First-principles data

diamond cubic Si (Fd-3m), substitutional Se dopant (Se_Si), charge +1, spin 1/2, about Td symmetry, nucleus: Si with 4 Si at 2.34 to 2.36 Å, 2.34 Å from the atom with the most spin, mean of 12 alike; DD-PBE0 on HSE06 geometries (remark: the isotropic part lacks core polarization); isotropic ²⁹Si hyperfine coupling a: 4.49 MHz; axial ²⁹Si hyperfine coupling b (A∥ = a + 2b): 0.20 MHz